When the reaction AlH3(N(CH3)3)* → AlH2(N(CH3)3)* + H* on Al-terminated θ-CuAl2(001) precovered with 2.2 hfac per nm² (1.83 nm² cell, hfac: hexafluoroacetylacetonate) is calculated with harmonic transition-state theory on rev-vdW-DF2 (remark: this method missed its lab check on clean surfaces' barriers; the layer has a lower arrangement that the search missed; counts from the reactant's rearranged layer; the top may be too high, as its layer is in a higher form than the reactant's; the search may have missed a lower arrangement of the layer; may be too fast, as any rise to the separated fragments isn't counted), the log10 of the reaction probability per collision from the gas (300 °C, if the layer doesn't block it) is 0.0.
We ran harmonic transition-state theory on RPBE//rev-vdW-DF2 on the reaction Co(Me-amd)2* → Co(Me-amd)* + Me-amd* on Si-terminated CoSi2(111) precovered with 2.0 Me-amd per nm² (1.49 nm² cell, Me-amd: N,N'-dimethylacetamidinate) (remark: the layer rearranges into a higher form than its reference, and a lower one may exist; no saddle was found on the path; may be too fast, as any rise to the separated fragments isn't counted) and found that its log10 of the reaction probability per collision from the gas (300 °C, if the layer doesn't block it) is -23.3.
When SiHI3(ads) → SiI3(ads) + H(ads) on HfSi(210) (Si termination, b < c < a setting) is calculated with harmonic transition-state theory on r2SCAN+rVV10//rev-vdW-DF2 (remark: the same calculation in rev-vdW-DF2 missed its lab check on barriers; it probably has a faster way to split; only an estimate, as no saddle converged; further bonds break past the saddle), the log10 of the reaction probability per collision from the gas (300 °C) is 0.0.
When the reaction CH3CH(CH3)OH* → CH3CH(CH3)O* + H* on Mo(110) precovered with 2.3 (Cp) per nm² (1.75 nm² cell) is calculated with harmonic transition-state theory on RPBE//rev-vdW-DF2 (remark: any barrier to entering the layer is left out; may be too fast, as any rise to the separated fragments isn't counted), the log10 of the reaction probability per collision from the gas (300 °C, if the layer doesn't block it) is -10.5.